compound; symmetry; system; theory; electron effective mass m* [m₀]; measured
tetragonal Ba₂SrIn₂O₆; #139; -; HSE06 with spin-orbit coupling where it matters, over all directions; 0.36; -
orthorhombic BeSiN2; Pna21; -; HSE06 with spin-orbit coupling where it matters, over all directions; 0.46; -
orthorhombic Bi₃AlO₆; #36; -; HSE06 with spin-orbit coupling where it matters, over all directions; 1.30; -
tetragonal ScInS₃; #141; -; r²SCAN+rVV10, without spin-orbit coupling, over all directions; 0.67; -
orthorhombic Mg₃WN₄; #31; -; r²SCAN, without spin-orbit coupling, over all directions; 3.87; -
rock-salt ZnO; Fm-3m; -; r²SCAN+rVV10; 0.22; ZnO (wurtzite, P63mc): electron mass 0.28 m_e (isotropic)
tialite (aluminium titanate); -; -; r²SCAN+rVV10; 2.89; -
orthorhombic Ba₂Lu₂O₅; #55; -; r²SCAN, without spin-orbit coupling, over all directions; 0.93; -
stannite CuZn₂InSe₄; -; -; r²SCAN+rVV10, without spin-orbit coupling, over all directions; 0.10; -
monoclinic titanium trisulfide (TiS₃); #11; -; DFT (r2SCAN); 0.89; -
tetragonal hafnium germanate (HfGeO₄); #88; carriers: electrons; HSE06 with spin-orbit coupling where it matters, over all directions; 0.85; -
tetragonal TiSn₂O₆; #136; -; HSE06 with spin-orbit coupling where it matters, over all directions; 0.97; -
β-niobium oxynitride; -; -; r²SCAN, without spin-orbit coupling, over all directions; 1.35; -
monoclinic copper zinc silicon sulfide (Cu₂ZnSiS₄); #7; -; r²SCAN, without spin-orbit coupling, over all directions; 0.25; -
orthorhombic SrCd₃O₄; #65; -; HSE06 with spin-orbit coupling where it matters, over all directions; 0.21; -
orthorhombic lead monoxide; -; -; r²SCAN, over all directions; 0.33; -
monoclinic Sm₂(CN₂)₃; #12; -; r²SCAN+rVV10, without spin-orbit coupling, over all directions; 0.80; -
triclinic KSn(SO₄)F; #2; -; r²SCAN+rVV10; 1.12; -
monoclinic CsBiSiS₄; #14; -; r²SCAN, without spin-orbit coupling, over all directions; 1.51; -
InNbO4; P2/c; -; r²SCAN+rVV10, without spin-orbit coupling, over all directions; 1.69; -
orthorhombic disilicon dinitride oxide (Si₂ON₂); #36; -; HSE06 with spin-orbit coupling where it matters, over all directions; 0.48; -
cubic tribarium tungstate (Ba₃WO₆); #225; -; HSE06 with spin-orbit coupling where it matters, over all directions; 0.69; -
monoclinic Ca₇CdNb₁₆O₃₂; #8; carriers: electrons; HSE06 with spin-orbit coupling where it matters, over all directions; 3.38; -
HgB4O7; Pmn21; -; DFT (r2SCAN); 0.78; -